DFT results

At the PBEsol ΔSCF on r2SCAN+rVV10 geometries level, a surface Si atom (bonded to 3 Si, and to N of the adsorbate; 0.4 Å below the adsorbate-free surface's top heavy atom) beside intact adsorbed HNEtMe on clean Si(100)-p(2×2) with buckled dimers (coverage 0.85 per nm²) shows a Si 2p3/2 BE (vs. E$_{vac}$ of the adsorbate-free surface, one-point calibration to experiment) of 104.99 eV and a binding energy offset of the silicon 2p3/2 photoemission peak from the substrate's own peak of 0.65 eV.